| compound | symmetry | functional | result |
|---|---|---|---|
| Ca4BiTe2Br | I4/mmm, No. 139 | HISS+SOC | calculated E_g^dir 1.692 eV |
| Mg2ZnO3 | Cmmm, No. 65 | GGA-PBEsol | formation energy -2.31 eV atom⁻¹ |